DFT results

crystal  system  method  remark  q_IAO(Si) in the ground state [e]
SiO2 on (111) silicon (model 2)  Si atom (bonded to 1 H at 1.46 Å and 3 O at 1.61 to 1.62 Å; 1.2 Å into the amorphous SiO2 from the interface) in a stack  HSE06  one small model of the interface  1.53
nitrided SiO2 on the 4H-SiC{0001} faces  Si atom (bonded to 4 C at 1.88 to 1.91 Å; 4.7 Å from the defect's centre; 6.4 Å into the 4H-SiC from the interface at the C face (000-1) of 4H-SiC) at interstitial H (charge +1; 4.5 Å into the 4H-SiC from the interface at the Si face (0001) of 4H-SiC) in a stack  HSE06  one small model of the interface  1.07